First-principles data

Calculations on Se-site Cl neighboring a Se-site vacancy in 2H-tungsten(IV) selenide (2H polytype, lattice fixed to experiment, defect charge -1, point group Cs) with RPBE yield an average distance between the defect Cl atom and 3 neighboring W atoms of 2.445 Å.